First-principles data

At the r2SCAN level, La2Pd4Al3Ge (space group P-4m2) shows a CIE 1976 lightness of 81, an a* of -1, a b* of 11 and a C* of 11. At the r2SCAN level, LaNiAgGa2 (space group P4/nmm) shows a CIE 1976 lightness of 80, an a* of 4, a b* of 9 and a C* of 10. According to r2SCAN+rVV10, PdSn4As2 (space group C2/m) has a CIE 1976 lightness of 78, an a* of 1, a b* of 1 and a C* of 1. At the r2SCAN level, Pd6Al5 (space group Immm) shows a CIE 1976 lightness of 82, an a* of 3, a b* of 20 and a C* of 20. According to r2SCAN, SrCu3Al5 (space group Cmcm) has a CIE 1976 lightness of 82, an a* of -1, a b* of -4 and a C* of 4. According to r2SCAN, La4Al (space group I4/m) has a CIE 1976 lightness of 87, an a* of -1, a b* of 0.00 and a C* of 1. According to r2SCAN, La2MgIr3As4 (space group P-4m2) has a CIE 1976 lightness of 68, an a* of 5, a b* of -2 and a C* of 5. At the r2SCAN level, Ca2Pt7ZnP3 (space group I-4m2) shows a CIE 1976 lightness of 79, an a* of 2, a b* of 4 and a C* of 5.